Computed values

OFR2 predicts that Y6Sb3TeSe2 in C2/m has a heat of formation of -1.55 eV per atom.